[DFT (r2SCAN)] Zr2SiAsSe2 [P-4m2]: ħω_p (r²SCAN) = 4.00 eV, electrical resistivity of a square nanowire 8 nm wide at 300 K (r2SCAN) = 42.7 micro-ohm cm, ρph(77 K) from Ziman's formula with r2SCAN = 4.78 micro-ohm cm, relative temperature coefficient of the electron-phonon resistivity, d(ln ρ)/dT, at 300 K = 0.37 % per K, r2SCAN Drude scattering time τ at 300 K = 8.6 fs, r2SCAN electrical resistivity anisotropy ratio (max/min) = 7.91
[DFT (r2SCAN)] Ti2MoIr [Fm-3m]: ħω_p (r²SCAN) = 5.74 eV, electrical resistivity of a square nanowire 8 nm wide at 300 K (r2SCAN) = 29.3 micro-ohm cm, ρph(77 K) from Ziman's formula with r2SCAN = 2.13 micro-ohm cm, phonon-limited temperature coefficient of resistivity α (r2SCAN, 300 K) = 0.38 % per K, r2SCAN Drude scattering time τ at 300 K = 7.8 fs, r2SCAN electrical resistivity anisotropy ratio (max/min) = 1
[DFT (r2SCAN)] LiPdTe [F-43m]: ħω_p (r²SCAN) = 5.62 eV, electrical resistivity of a square nanowire 8 nm wide at 300 K (r2SCAN) = 32.0 micro-ohm cm, ρph(77 K) from Ziman's formula with r2SCAN = 3.82 micro-ohm cm, phonon-limited temperature coefficient of resistivity α (r2SCAN, 300 K) = 0.352 % per K, r2SCAN Drude scattering time τ at 300 K = 7.8 fs, r2SCAN electrical resistivity anisotropy ratio (max/min) = 1
[DFT (r2SCAN)] K2AuH2 [I4/mmm]: ħω_p (r²SCAN) = 2.76 eV, electrical resistivity of a square nanowire 8 nm wide at 300 K (r2SCAN) = 73.0 micro-ohm cm, ρph(77 K) from Ziman's formula with r2SCAN = 10.64 micro-ohm cm, phonon-limited temperature coefficient of resistivity α (r2SCAN, 300 K) = 0.38 % per K, r2SCAN Drude scattering time τ at 300 K = 11.6 fs, resistivity anisotropy ρ_max/ρ_min = 3.32
[DFT (r2SCAN)] YNi2P2 [I4/mmm]: ħω_p (r²SCAN) = 4.23 eV, electrical resistivity of a square nanowire 8 nm wide at 300 K (r2SCAN) = 26.3 micro-ohm cm, ρph(77 K) from Ziman's formula with r2SCAN = 2.21 micro-ohm cm, phonon-limited temperature coefficient of resistivity α (r2SCAN, 300 K) = 0.38 % per K, r2SCAN Drude scattering time τ at 300 K = 15.6 fs, r2SCAN electrical resistivity anisotropy ratio (max/min) = 1.54
[DFT (r2SCAN)] TaSiAs [P4/nmm]: ħω_p (r²SCAN) = 2.76 eV, electron-phonon resistivity at 77 K in the Ziman approximation = 5.90 micro-ohm cm, phonon-limited temperature coefficient of resistivity α (r2SCAN, 300 K) = 0.38 % per K, r2SCAN Drude scattering time τ at 300 K = 15.1 fs, r2SCAN electrical resistivity anisotropy ratio (max/min) = 1.02, phonon-limited resistivity at 300 K along the most conductive direction (r2SCAN) = 42.26 micro-ohm cm
[DFT (r2SCAN)] LaGa2 [P6/mmm]: ħω_p (r²SCAN) = 3.84 eV, electrical resistivity of a square nanowire 8 nm wide at 300 K (r2SCAN) = 62.4 micro-ohm cm, ρph(77 K) from Ziman's formula with r2SCAN = 11.33 micro-ohm cm, phonon-limited temperature coefficient of resistivity α (r2SCAN, 300 K) = 0.34 % per K, r2SCAN Drude scattering time τ at 300 K = 6.2 fs, resistivity anisotropy ρ_max/ρ_min = 2.09
[DFT (r2SCAN)] Ba2NiSi3 [P-62m]: ħω_p (r²SCAN) = 2.71 eV, electrical resistivity of a square nanowire 8 nm wide at 300 K (r2SCAN) = 24.0 micro-ohm cm, ρph(77 K) from Ziman's formula with r2SCAN = 9.15 micro-ohm cm, phonon-limited temperature coefficient of resistivity α (r2SCAN, 300 K) = 0.368 % per K, r2SCAN Drude scattering time τ at 300 K = 12.5 fs, r2SCAN electrical resistivity anisotropy ratio (max/min) = 11.43
[DFT (r2SCAN)] Y2Ni2Ga [Immm]: ħω_p (r²SCAN) = 3.95 eV, electrical resistivity of a square nanowire 8 nm wide at 300 K (r2SCAN) = 24.6 micro-ohm cm, ρph(77 K) from Ziman's formula with r2SCAN = 5.41 micro-ohm cm, phonon-limited temperature coefficient of resistivity α (r2SCAN, 300 K) = 0.35 % per K, r2SCAN Drude scattering time τ at 300 K = 10.2 fs, resistivity anisotropy ρ_max/ρ_min = 3.56
[DFT (r2SCAN)] RbPd2As2 [Cmcm]: ħω_p (r²SCAN) = 3.22 eV, electrical resistivity of a square nanowire 8 nm wide at 300 K (r2SCAN) = 36.1 micro-ohm cm, ρph(77 K) from Ziman's formula with r2SCAN = 9.80 micro-ohm cm, phonon-limited temperature coefficient of resistivity α (r2SCAN, 300 K) = 0.35 % per K, r2SCAN Drude scattering time τ at 300 K = 9.2 fs, resistivity anisotropy ρ_max/ρ_min = 40.49
[DFT (r2SCAN)] antifluorite diiridium phosphide: ħω_p (r²SCAN) = 7.94 eV, electrical resistivity of a square nanowire 8 nm wide at 300 K (r2SCAN) = 13.0 micro-ohm cm, ρph(77 K) from Ziman's formula with r2SCAN = 0.62 micro-ohm cm, phonon-limited temperature coefficient of resistivity α (r2SCAN, 300 K) = 0.37 % per K, Drude scattering time τ at 300 K = 20.3 fs, r2SCAN electrical resistivity anisotropy ratio (max/min) = 1
[DFT (r2SCAN)] ScSiH [Cmcm]: ħω_p (r²SCAN) = 3.54 eV, electrical resistivity of a square nanowire 8 nm wide at 300 K (r2SCAN) = 33.9 micro-ohm cm, ρph(77 K) from Ziman's formula with r2SCAN = 1.89 micro-ohm cm, phonon-limited temperature coefficient of resistivity α (r2SCAN, 300 K) = 0.454 % per K, r2SCAN Drude scattering time τ at 300 K = 20.2 fs, resistivity anisotropy ρ_max/ρ_min = 2.06